gaseous BF(NH2)⁺, singlet, cation of: amidofluoroboron
functional: ωB97X-D3(BJ)
boron–fluorine distance: 1.243 Å
boron–nitrogen distance: 1.325 Å
angle F-B-N: 180 °

SiF₄ + BH₃ → SiHF₃ + BH₂F ligand-exchange transition state in the gas phase, along the singlet reaction coordinate
functional: ωB97X-D3(BJ)
distance between the B and F atoms of the bond being made: 1.56 Å
forming-bond B-F Mayer BO: 0.57

gaseous BF3(SMe2), name: (dimethyl sulfide)trifluoroboron
functional: ωB97X-D3(BJ)
B–F interatomic distance (central atom to ligand): 1.367 Å
boron–sulfur distance: 2.144 Å
smallest angle between two B–F bonds at the same B atom: 115 °
largest F–B–F bond angle: 116 °
smallest fluorine–boron–sulfur angle: 102 °
max. bond angle F-B-S: 103 °

gaseous BF(NH2), name: amidofluoroboron
functional: ωB97X-D3(BJ)
boron–fluorine distance: 1.332 Å
boron–nitrogen distance: 1.391 Å
angle F-B-N: 122 °

the gas-phase ligand exchange PtF6 + BH3 → PtHF5 + BH2F
functional: ωB97X-D3(BJ)
new B–F bond length in the second product: 1.32 Å
Mayer bond index for the B-F bond formed in the second product: 1.21
Hirshfeld charge of the boron atom in the second product: 0.26 e

gaseous BF(OH), name: fluoro(hydroxo)boron
functional: ωB97X-D3(BJ)
boron–fluorine distance: 1.319 Å
boron–oxygen distance: 1.348 Å
angle F-B-O: 121 °

gaseous BFI2⁺, doublet, rearranged, cation of: fluorodiiodoborane
functional: ωB97X-D3(BJ)
boron–fluorine distance: 1.278 Å
shortest B–I distance: 2.115 Å

gaseous BF2(NH2)⁺, doublet, cation of: aminodifluoroborane
functional: ωB97X-D3(BJ)
B–F interatomic distance (central atom to ligand): 1.287 Å
boron–nitrogen distance: 1.554 Å
fluorine–boron–fluorine angle: 129 °
angle F-B-N: 115 °

second transition state in the aqueous cleavage of the B-F bond of [B(OH)3-F]⁻ by water, 3 further explicit waters, in pure water, dissociative path; at this point: B-O forms
functional: B3LYP-D4/C-PCM
B–F(leaving group) distance: 3.746 Å
imag. freq. (abs. value): 221 cm-1
internuclear distance of the nascent B–O bond: 1.924 Å
angle between the incoming and leaving groups at the reaction center: 38 °

aqueous [BF3-F]⁻, before the bond indicated by the dash is attacked
functional: B3LYP-D4/C-PCM
B–F(leaving group) distance: 1.411 Å

gaseous BF3(py), name: trifluoro(pyridine)boron
functional: ωB97X-D3(BJ)
B–F interatomic distance (central atom to ligand): 1.378 Å
boron–nitrogen distance: 1.665 Å
smallest angle between two B–F bonds at the same B atom: 113 °
largest F–B–F bond angle: 114 °
smallest fluorine–boron–nitrogen angle: 105 °
max. bond angle F-B-N: 106 °

gaseous BF3, name: boron trifluoride
functional: ωB97X-D3(BJ)
B–F interatomic distance (central atom to ligand): 1.318 Å
fluorine–boron–fluorine angle: 120 °

an intermediate of the gas-phase ligand exchange WOF4 + BH3 → WH(O)F3 + BH2F, singlet, with both the old and the new bonds
functional: ωB97X-V
B-F internuclear distance for the bond formed in going from reactants to products: 1.47 Å
Mayer bond order of the new B–F bond made by the reaction: 0.73

transition state for conversion of BF₃ and HCl into BClF₂ and HF by homogeneous vapor-phase protonolysis, along the singlet reaction coordinate
functional: ωB97X-D3(BJ)
distance between the B and F atoms of the bond being broken: 1.55 Å
MBO of the breaking B–F bond: 0.68
distance between the H and Cl atoms of the bond being broken: 1.57 Å
MBO of the breaking H–Cl bond: 0.48
distance between the B and Cl atoms of the bond being made: 2.02 Å
forming-bond B-Cl Mayer BO: 0.77